Computed values

r²SCAN+rVV10 run on isolated Fe atom on free-standing Stone-Wales-defected graphene, adsorbed state, relaxed finished: Bader charge of Fe = 0.57 e, Hirshfeld moment of Fe = 3.86 μB, net spin moment = 4 μB, shortest Fe-C distance = 2.04 Å
r²SCAN+rVV10 run on one Fe atom on free-standing pristine hexagonal bilayer SiO2, where it lands finished: Bader charge of Fe = 0.07 e, Hirshfeld moment of Fe = 3.93 μB, net spin moment = 4 μB, shortest Fe-O distance = 2.27 Å
DFT-r2SCAN run on AlN (aluminium nitride) in P6_3mc, no. 186, substitutional Fe solute on the Al site at the (0001) growth fault (I1), defect charge of 0 finished: Bader charge of Fe (on the site nearest the fault plane) = 1.52 e, distance from Fe to its nearest atom (on the site nearest the fault plane) = 1.956 Å, Bader charge of Fe (far from the fault) = 1.53 e, distance from Fe to its nearest atom (far from the fault) = 1.956 Å, relaxation volume (far from the fault) = 2.6 Å³
DFT-r2SCAN run on Mo (molybdenum) in Im-3m, no. 229, vacancy-mediated migration of Fe, replacing molybdenum, with a molybdenum-site vacancy as its partner finished: Bader charge of Fe (in the lowest state) = 0.01 e, magnetic moment of Fe (in the lowest state) = 2.89 μB, relaxation volume (in the lowest state) = -8.6 Å³, shortest Fe-Mo distance (in the lowest state) = 2.70 Å
DFT-r2SCAN run on RuAl (ruthenium monoaluminide) in Pm-3m, no. 221, vacancy-mediated migration of Fe, replacing aluminum, with an aluminum-site vacancy as its partner finished: Bader charge of Fe (in the lowest state) = 0.52 e, magnetic moment of Fe (in the lowest state) = 2.80 μB, relaxation volume (in the lowest state) = -1.7 Å³, shortest Fe-Ru distance (in the lowest state) = 2.53 Å, shortest Fe-Al distance (in the lowest state) = 2.98 Å
DFT-r2SCAN run on TiN in Fm-3m, Fe migration by the interstitial mechanism finished: Bader charge of Fe (in the lowest state) = 0.40 e, magnetic moment of Fe (in the lowest state) = 0.0 μB, relaxation volume (in the lowest state) = 15.6 Å³, shortest Fe-N distance (in the lowest state) = 1.92 Å, shortest Fe-Ti distance (in the lowest state) = 2.13 Å
r²SCAN (VASP) run on InP (indium monophosphide) in F-43m, no. 216, In-site Fe at the (111) ISF, defect charge of 0 finished: Bader charge of Fe (on the site nearest the fault plane) = 0.9 e, shortest Fe-P distance (on the site nearest the fault plane) = 2.376 Å, displacement of Fe off its site (on the site nearest the fault plane) = 0.01 Å, Bader charge of Fe (far from the fault) = 0.9 e, shortest Fe-P distance (far from the fault) = 2.375 Å, displacement of Fe off its site (far from the fault) = 0.01 Å
DFT-r2SCAN run on FeAl (iron monoaluminide) in Pm-3m, no. 221 finished: Bader charge of Fe (on the site beside 8 Al and 6 Fe) = -1.94 e, Bader charge of Al (on the site beside 8 Fe and 6 Al) = 1.94 e
DFT-r2SCAN run on Al3Sc in Pm-3m, Fe on Sc's site finished: Bader charge of Fe = -0.33 e, magnetic moment of Fe = 2.71 μB, relaxation volume = -8.8 Å³, shortest Fe-Al distance = 2.81 Å
DFT-r2SCAN run on ZnTe in F-43m, Fe on Zn's site at the coherent twin boundary on (111), a rotation twin, charge +1 finished: Bader charge of Fe (on the site nearest the fault plane) = 0.84 e, distance from Fe to its nearest atom (on the site nearest the fault plane) = 2.62 Å, Bader charge of Fe (far from the fault) = 0.84 e, distance from Fe to its nearest atom (far from the fault) = 2.618 Å
DFT-r2SCAN run on Cu in Fm-3m, Fe on Cu's site at the extrinsic stacking fault on (111) (remark: an electronic state is unsure) finished: Bader charge of Fe (on the site nearest the fault plane) = 0.43 e, distance from Fe to its nearest atom (on the site nearest the fault plane) = 2.534 Å, Bader charge of Fe (far from the fault) = 0.42 e, distance from Fe to its nearest atom (far from the fault) = 2.537 Å, relaxation volume (far from the fault) = 1.3 Å³
DFT-r2SCAN run on Ag (metallic silver) in Fm-3m, no. 225, Fe replacing Ag at the coherent twin interface with (111) twin plane (remark: an electronic state is unsure) finished: Bader charge of Fe (on the site nearest the fault plane) = 0.50 e, distance from Fe to its nearest atom (on the site nearest the fault plane) = 2.862 Å, Bader charge of Fe (far from the fault) = 0.50 e, distance from Fe to its nearest atom (far from the fault) = 2.86 Å, relaxation volume (far from the fault) = -3.4 Å³
DFT-r2SCAN run on Ir (iridium) in Fm-3m, no. 225, vacancy-mediated migration of Fe, replacing iridium, with an iridium-site vacancy as its partner finished: Bader charge of Fe (in the lowest state) = 0.86 e, magnetic moment of Fe (in the lowest state) = 3.15 μB, relaxation volume (in the lowest state) = -6.7 Å³, shortest Fe-Ir distance (in the lowest state) = 2.70 Å
DFT-r2SCAN run on Fe interstitial in a-SiO2, charge: +1, configurational average over supercells (remark: a learned potential made the glass) finished: Bader charge of Fe (at the start of migration) = 0.86 e, net spin moment (at the start of migration) = 3 μB, distance from Fe to its nearest atom (at the start of migration) = 2.06 Å, strain energy of the glass (at the start of migration) = 0.58 eV
DFT-r2SCAN run on GaAs (gallium monoarsenide) in F-43m, no. 216, substitutional Fe on the Ga sublattice at an anti-phase boundary on (110), laterally displaced from the ideal structure, net charge 0 e (e > 0) (remark: an electronic state is unsure; a structure wasn't relaxed in its final electronic state) finished: Bader charge of Fe (on the site nearest the fault plane) = 0.57 e, distance from Fe to its nearest atom (on the site nearest the fault plane) = 2.407 Å, Bader charge of Fe (far from the fault) = 0.84 e, distance from Fe to its nearest atom (far from the fault) = 2.426 Å, relaxation volume (far from the fault) = -0.9 Å³
DFT-r2SCAN run on GaN (gallium mononitride) in P6_3mc, no. 186, iron replacing gallium at the prismatic stacking fault on the (11-20) plane, shift vector 1/2[1-101], supercell charge 0 finished: Bader charge of Fe (on the site nearest the fault plane) = 1.51 e, distance from Fe to its nearest atom (on the site nearest the fault plane) = 1.941 Å, Bader charge of Fe (far from the fault) = 1.54 e, distance from Fe to its nearest atom (far from the fault) = 1.966 Å, relaxation volume (far from the fault) = 0.9 Å³